Compound, Space group, Theory, Result
Sc2ZrGaC, P4/mmm, r2SCAN meta-GGA, nearest neighbours (Sc–C) 2.22 Å; nearest neighbours (Zr–C) 2.26 Å; nearest neighbours (Zr–Ga) 3.14 Å
ScTe3, P2_1/m, r²SCAN+rVV10, nearest neighbours (Te–Te) 2.72 Å; nearest neighbours (Sc–Te) 2.91 Å
ScIrPdIn, F-43m, r2SCAN meta-GGA, nearest neighbours (Ir–In) 2.81 Å; nearest neighbours (Sc–Ir) 2.81 Å; nearest neighbours (Sc–Pd) 2.81 Å
Ir5PdAl6, Cmmm, r2SCAN meta-GGA, nearest neighbours (Ir–Al) 2.59 Å; nearest neighbours (Pd–Al) 2.60 Å
Sc3OsZn2, Cmmm, r2SCAN meta-GGA, nearest neighbours (Sc–Os) 2.74 Å; nearest neighbours (Sc–Zn) 2.84 Å
Ra2EuSbO6, Fm-3m, r2SCAN meta-GGA, nearest neighbours (Sb–O) 2.00 Å; nearest neighbours (Eu–O) 2.29 Å; nearest neighbours (Ra–O) 3.04 Å
(NH4)2PdCl6, P2_1/c, r²SCAN+rVV10, nearest neighbours (N–H) 1.03 Å; nearest neighbours (H–Cl) 2.31 Å; nearest neighbours (Pd–Cl) 2.33 Å
KAlSi3O8, P-1, r2SCAN meta-GGA, nearest neighbours (Si–O) 1.59 Å; nearest neighbours (Al–O) 1.74 Å; nearest neighbours (K–O) 2.71 Å
MoCrCo2, P4/mmm, r2SCAN meta-GGA, nearest neighbours (Cr–Co) 2.57 Å; nearest neighbours (Mo–Co) 2.57 Å
Mg2NCl, R-3m, r2SCAN meta-GGA, nearest neighbours (Mg–N) 2.15 Å; nearest neighbours (Mg–Cl) 2.74 Å
Cs2Sr2BiSb, P4mm, r²SCAN+rVV10, nearest neighbours (Sr–Sb) 3.32 Å; nearest neighbours (Sr–Bi) 3.37 Å; nearest neighbours (Cs–Bi) 3.84 Å; nearest neighbours (Cs–Sb) 3.85 Å
DyNi2P2, I4/mmm, r2SCAN meta-GGA, nearest neighbours (Ni–P) 2.26 Å; nearest neighbours (Dy–P) 2.96 Å
KAgCr2O7, Pnma, r2SCAN meta-GGA, nearest neighbours (Cr–O) 1.59 Å; nearest neighbours (Ag–O) 2.24 Å; nearest neighbours (K–O) 2.74 Å
PbAlIO6, P312, r2SCAN meta-GGA, nearest neighbours (I–O) 1.89 Å; nearest neighbours (Al–O) 1.91 Å; nearest neighbours (Pb–O) 2.56 Å
Ru2O3F3, R-3, r2SCAN meta-GGA, nearest neighbours (Ru–O) 1.82 Å; nearest neighbours (Ru–F) 2.03 Å
RbAg2NbBr8, P-1, r²SCAN+rVV10, nearest neighbours (Nb–Br) 2.51 Å; nearest neighbours (Ag–Br) 2.62 Å; nearest neighbours (Rb–Br) 3.42 Å
Ra2GdSbO6, Fm-3m, r2SCAN meta-GGA, nearest neighbours (Sb–O) 2.01 Å; nearest neighbours (Gd–O) 2.28 Å; nearest neighbours (Ra–O) 3.04 Å
LaGdH2Cl4, P-6m2, r²SCAN+rVV10, nearest neighbours (Gd–H) 2.26 Å; nearest neighbours (La–H) 2.26 Å; nearest neighbours (Gd–Cl) 2.84 Å; nearest neighbours (La–Cl) 2.90 Å
Tl2PaNpSe4, P2/m, r²SCAN+rVV10, nearest neighbours (Pa–Se) 2.89 Å; nearest neighbours (Np–Se) 2.94 Å; nearest neighbours (Tl–Se) 3.27 Å
BaZn3, R-3m, r2SCAN meta-GGA, nearest neighbours (Zn–Zn) 2.56 Å; nearest neighbours (Ba–Zn) 3.40 Å
Ba3Rh7Zn2, R-3m, r2SCAN meta-GGA, nearest neighbours (Rh–Zn) 2.58 Å; nearest neighbours (Rh–Rh) 2.73 Å; nearest neighbours (Ba–Rh) 3.17 Å; nearest neighbours (Ba–Zn) 3.23 Å
Rb3Fe2I8, P1, r²SCAN+U+rVV10, nearest neighbours (Fe–I) 2.53 Å; nearest neighbours (Rb–I) 3.56 Å
Pd6Cu2Sb, C2/m, r2SCAN meta-GGA, nearest neighbours (Pd–Cu) 2.51 Å; nearest neighbours (Pd–Sb) 2.60 Å
LaPdAg4, F-43m, r2SCAN meta-GGA, nearest neighbours (Ag–Ag) 2.74 Å; nearest neighbours (Pd–Ag) 3.23 Å; nearest neighbours (La–Ag) 3.24 Å
C14H26NiO6, P-1, r²SCAN+rVV10, nearest neighbours (H–O) 0.99 Å; nearest neighbours (H–C) 1.08 Å; nearest neighbours (C–O) 1.26 Å; nearest neighbours (Ni–O) 1.99 Å
TaCoPd2, Amm2, r2SCAN meta-GGA, nearest neighbours (Ta–Pd) 2.66 Å; nearest neighbours (Pd–Pd) 2.68 Å; nearest neighbours (Co–Pd) 2.69 Å; nearest neighbours (Ta–Co) 2.72 Å
Ti3TaRh4, Pmma, r2SCAN meta-GGA, nearest neighbours (Ti–Rh) 2.64 Å; nearest neighbours (Ta–Rh) 2.69 Å
LaRhPdSn2, P4/nmm, r2SCAN meta-GGA, nearest neighbours (Pd–Sn) 2.63 Å; nearest neighbours (Rh–Sn) 2.63 Å; nearest neighbours (La–Sn) 3.44 Å
NaSr2IrO6, P2_1/c, r2SCAN meta-GGA, nearest neighbours (Ir–O) 1.89 Å; nearest neighbours (Na–O) 2.24 Å; nearest neighbours (Sr–O) 2.50 Å
SrNi4As3, P4/mmm, r2SCAN meta-GGA, nearest neighbours (Ni–As) 2.33 Å; nearest neighbours (Sr–As) 3.27 Å
NiRh4CuIn2, P4/mmm, r2SCAN meta-GGA, nearest neighbours (Ni–Rh) 2.66 Å; nearest neighbours (Rh–In) 2.66 Å; nearest neighbours (Rh–Cu) 2.68 Å
Hf2V3Rh, R-3m, r2SCAN meta-GGA, nearest neighbours (V–V) 2.57 Å; nearest neighbours (V–Rh) 2.58 Å; nearest neighbours (Hf–Rh) 3.01 Å